crystal, space group, case, method, remark, result
Si-O bond-breaking step in wet etching of low-k SiCOH (modeled by the Si(CH3)(OH)2-OSiH3 cluster) by H2SO4 in water, -, "associative reaction path, 1 M etchant as a preformed complex, 3 added explicit waters", LC-ωPBE-D3(BJ)/SMD//B3LYP-D4, this method missed its lab check; the change with temperature is unreliable, per-bond log10 TST rate (rate in s⁻¹) for 1 M preassociated etchant at T = 80 °C -0.6; per-bond log10 TST rate (rate in s⁻¹) for 1 M preassociated etchant at T = 160 °C 0.1
gaseous SiCl(CH3)3, -, -, PBE0-D3(BJ), -, C-H interatomic distance 1.09 Å; Si-C interatomic distance 1.86 Å; Si-Cl interatomic distance 2.08 Å
CH2F2 adsorbed on bare TiN(100), -, "coverage 0.86 per nm², intact", r2SCAN+rVV10, the program warned about an electronic state, shortest F-Ti bond length between adsorbate and surface 2.54 Å; largest-magnitude change in C-F bond length on adsorption (signed) 0.013 Å; largest-magnitude change in C-H bond length on adsorption (signed) -0.003 Å
defect complex of an oxygen vacancy and an added fluorine atom near the a-HfO2/a-In2O3 heterointerface, -, 2.0 angstroms inside the HfO2 (amorphous) from interface 1, r2SCAN, one site in one model; a lower structure may be missing; not checked against measurements, "binding energy of F relative to a free F atom (positive if bound), Fermi level at the VBM of amorphous In2O3 3.83 eV; energy released on binding a free F atom, with the Fermi level at mid-gap of amorphous In2O3 4.39 eV; energy required to remove the F atom to a free atom, with the Fermi level at the CBM of amorphous In2O3 4.95 eV"
"cleavage of hydrogen from surface-bound SiH2I2, with SiHI2 and H both staying adsorbed, on NbSi2(10-12) terminated by silicon", -, -, RPBE//rev-vdW-DF2, "an adsorbate has partly split; it probably has a faster way to split; no saddle, as the path falls straight to the products; further bonds break past the saddle", "maximum energy along the proposed reaction path, relative to the adsorbed reactant 0.23 eV"
"breakup of surface-bound HCHO into an adsorbed HCO fragment and one hydrogen adatom on the scandium/silicon-terminated (010) face of ScSi (c the shortest axis, b the longest)", -, -, harmonic transition-state theory on rev-vdW-DF2, this method missed its lab check on barriers, log₁₀ of the forward rate constant k_f (s⁻¹) at 200 °C 4.9; log₁₀ of the forward rate constant k_f (s⁻¹) at 300 °C 6.4; log₁₀ of the forward rate constant k_f (s⁻¹) at 400 °C 7.4; base-10 logarithm of the reactive sticking coefficient at 300 °C 0.0
amorphous InGaZnO4 quenched at 3 K/ps, -, "O atom (bonded to 2 In, 1 Ga and 1 Zn; 3.76 Å from the defect) at interstitial H (charge -1; as a hydroxyl; nearest metals Zn at 2.3 Å, Ga at 2.3 Å, In at 2.5 Å, Ga at 2.8 Å and In at 2.8 Å)", HSE06 on r2SCAN geometries, "such values missed their lab check; a learned potential made the glass; it may ionize in a larger cell; metals trap two of the electrons, and in HSE06 such forms are almost never as stable as charge +1", electric quadrupole coupling constant C_Q of the O-17 nucleus 1.75 MHz
dissociative ionization of gas-phase SiCl2I by electron impact to give SiCl2⁺ + I + 2e⁻, -, -, ωB97M-V//ωB97X-D3(BJ), not checked against measurements, thermodynamic threshold energy at 0 K 10.80 eV
bare TiSi2 (C54) (001), -, "reaction MoO2Cl2 → MoO2Cl2* (between the inhibitors) at a full inhibitor layer of pyridine (bound by pyridine → C5H4N* + H*; 3.8 per nm²), A = 1.57 nm² per cell", optB88-vdW//r2SCAN+rVV10, not checked against measurements; a lower path may exist; the slab has a lower form; the top may be a constrained point on the way into the layer, "transition-state level, with the zero of energy at the separated reactants -1.07 eV"
cubic Hf2Rh, No. 227, relaxed using the r2SCAN functional, PBEsol + Boltzmann transport with a constant mean free path, the same calculation in r2SCAN missed its lab check; the mean Hall coefficient's sign depends on the scattering that is assumed; may not be converged, weak-field ordinary Hall coefficient at 295 K -0.109 ×10⁻¹⁰ m³/C
amorphous Ga-Zn oxide (Ga:Zn = 1:2), -, "Ga atom (bonded to 4 O; 3.47 Å from the defect) at an O vacancy (charge 0; the missing O was bonded to 2 Ga and 1 Zn; nearest metals Ga at 1.6 Å, Ga at 1.6 Å, Zn at 2.9 Å, Zn at 3.4 Å and Zn at 3.4 Å)", r2SCAN, not checked against measurements; a learned potential made the glass; includes a lasting rearrangement of the glass; with the core hole its sign may differ, "Ga 1s binding energy shift without final-state effects, relative to the Ga average in the defect-free film -0.15 eV; Ga 1s binding energy shift in the initial-state approximation, relative to the same atom without the defect -0.41 eV"
"m-HfO2 (-111) slab in vacuum (P21/c, 6 cation layers)", -, "bare, doped with 1 Nb for Hf and 1 N for O per 44 Å² cell, dopants in the middle layers", one-shot HSE06 on r2SCAN+rVV10 orbitals and geometries, not checked against measurements, solution energy (taking up monoclinic NbON and giving off monoclinic HfO2) 0.577 eV per Nb
rupture of the B–O bond of B(OH)F-OSi(OH)3 (a molecular model of borosilicate glass) by the OH⁻ anion in water, -, "microsolvated by 3 extra waters, 1 mol/L etchant, associative route", r2SCAN-D4/SMD//B3LYP-D4, this method missed its lab check, "Gibbs free energy of association of the separated reactants into the reactant complex at 25 °C -37.6 kJ/mol; G_rel of the B–O bond-forming, H-transfer transition state TS1 (25 °C, zero at separated reactants) -17.2 kJ/mol; Gibbs free energy of the intermediate (adduct) relative to the separated reactants at 25 °C -69.8 kJ/mol; ΔG‡(TS2) with respect to the separated reactants for B–O bond scission at 25 °C -10.8 kJ/mol; Gibbs free energy of the product complex relative to the separated reactants at 25 °C -60.3 kJ/mol"
TiO2 in the rutile structure with Al on 1 of the Ti sites and Li on 1 of the interstitial sites in 8 formula units, -, "lowest-energy configuration in the search, zero-stress geometry, symmetry P1, a ≤ b along the parent rutile axes", PBEsol on r2SCAN+rVV10 geometries, this method missed its lab check, high-frequency dielectric constant along a 6.24; ε_∞ along b 6.38; c-axis electronic dielectric constant 7.49
the reaction SiCl2* → SiCl* + Cl* on Si-terminated TaSi2(10-12), -, -, optB88-vdW//rev-vdW-DF2, not checked against measurements, reaction energy with each species adsorbed separately -0.60 eV
"the aqueous conversion of [Ga(C4H4O4)(H2O)5]⁺ (octahedral, singlet, ligand bound by 1 carboxyl O) to [Ga(C4H5O4)(OH)(H2O)3]⁺ (octahedral, singlet, ligand bound by 2 carboxyl O, protonated at carboxyl O)", -, "balanced by liquid water; ligand, in any protonation state: succinate", ωB97M-V/SMD//B3LYP-D4 with no outer waters, not checked against measurements, standard ΔG at 25 °C -9.6 kJ/mol
anatase TiO2 with 3 Sc for Ti and 1 interstitial Sc in 16 formula units, -, "lowest arrangement found, stress-free, space group P1, the ideal anatase cell's axes a ≤ b", r2SCAN+rVV10, "not checked against measurements; the cell is polar, so this may be a frozen ferroelectric's response; includes local shifts around the defects", P_ionic from formal oxidation states 5.4 μC/cm2
cyclo[CH2CH2CHCHCH]* dissociation to CpH* and H* over Al/Ni-terminated NiAl(110), -, -, harmonic transition-state theory on optB88-vdW//rev-vdW-DF2, the same calculation in rev-vdW-DF2 missed its lab check on barriers, log₁₀ of the forward rate constant k_f (s⁻¹) at 200 °C 7.6; log₁₀ of the forward rate constant k_f (s⁻¹) at 300 °C 8.6; log₁₀ of the forward rate constant k_f (s⁻¹) at 400 °C 9.4; log10 of the backward rate constant in site⁻¹ s⁻¹ at 300 °C and unit coverages 9.2
acetylacetonate (acac) adlayer on Ru(10-11), -, "0.93 nm² cell, acac: acetylacetonate", RPBE//rev-vdW-DF2, "not checked against measurements; at best metastable in rev-vdW-DF2; a forced packing, past saturation", "adsorbate formation energy, averaged over all adsorbates at 5.4/nm², with respect to CH4(g), H2O(g) and H2(g) 8.05 eV"
Mo_i in amorphous SiO2, -, average of the lowest-energy sites of the cells, r2SCAN, not checked against measurements; a learned potential made the glass, transition level ε(3+/2+) measured from the VBM 0.10 eV; transition level ε(2+/+) measured from the VBM 2.29 eV; transition level ε(+/0) measured from the VBM 3.59 eV
"Si3N4 (amorphous, 4.3 NH2 + 4.3 NH per nm²)", -, "surface N atom (bonded to 3 Si, and to Hf of the adsorbate; 2.1 Å below the adsorbate-free surface's top heavy atom) beside the adsorbed product of the step N-H* + HfCl4 → N-HfCl3* + HCl, surface coverage 0.86 nm⁻²", r2SCAN+rVV10, "one small patch, and a learned potential made the glass; the surface is metastable, as it has a lower form; the product may have lower forms", length of the shortest nitrogen–silicon bond 1.77 Å; maximum bond distance r_max(N–Si) 1.79 Å; surface–adsorbate N–Hf bond length 2.67 Å
O3(ad) on an Ir(111) slab preloaded with 3.1 acac ligands per nm², -, "1.61 nm² cell, acac: acetylacetonate", RPBE//rev-vdW-DF2, "the same calculation in rev-vdW-DF2 missed its lab check on clean surfaces; the layer rearranges into a higher form than its reference, and a lower one may exist; an adsorbed state may be short-lived; it may split as it lands; the layer has a lower arrangement that the search missed; the search may have missed a lower arrangement of the layer", adsorption energy E_ads (negative = bound) -1.49 eV
CH3CH(CH3)NCCH(a) → CH3C(CH3)NCCH(a) + H(a) on CoSi(100)-Co/Si, -, -, optB88-vdW//rev-vdW-DF2, the same calculation in rev-vdW-DF2 missed its lab check, activation energy from the adsorbed reactant 1.09 eV
"vacancy-compensated Mg-doped Pca2₁ ZrO2, Mg on 3.12% of cation sites and vacancies on 1.56% of O sites", -, "(001) film with ε_xx = ε_yy = -3% in the film plane, one Zr31MgO63 SQS supercell, all polar units switched together via the tetragonal phase", r2SCAN+rVV10, -, volume per cation site (TS) 32.48 Å³; theoretical bandgap energy (at the transition state) 4.2 eV